Computed values

HfZrS6 (space group Pm) / r²SCAN+rVV10 / shear modulus of elasticity 27 GPa / tensile modulus 68 GPa
Bi2O9W2 (space group Pbcn) / r2SCAN / shear modulus of elasticity 52 GPa / tensile modulus 125 GPa
CaCdZn2Se4 (space group I-42m) / r²SCAN+rVV10 / shear modulus of elasticity 12 GPa / tensile modulus 33 GPa
Bi2NiO6 (space group P4_2/mnm) / r2SCAN / shear modulus of elasticity 67 GPa / tensile modulus 176 GPa
As2CaMg2 (space group P-3m1) / r²SCAN+rVV10 / shear modulus of elasticity 42 GPa / tensile modulus 100 GPa
SrAg2Si2 (space group I4/mmm) / r2SCAN / shear modulus of elasticity 47 GPa / tensile modulus 117 GPa
Er2GeO5 (space group P2_1/c) / r2SCAN / shear modulus of elasticity 56 GPa / tensile modulus 146 GPa
HfTi2 (space group P6/mmm) / PBEsol / shear modulus of elasticity 63 GPa / tensile modulus 161 GPa
minrecordite C2CaO6Zn / r2SCAN / shear modulus of elasticity 42 GPa / tensile modulus 111 GPa
AlNi3Sc3 (space group Cmcm) / r2SCAN / shear modulus of elasticity 40 GPa / tensile modulus 107 GPa
Cu11O26Ta6 (space group P-1) / r²SCAN+U / shear modulus of elasticity 42 GPa / tensile modulus 108 GPa
SrCaTl (space group Pnma) / PBEsol / shear modulus of elasticity 13 GPa / tensile modulus 34 GPa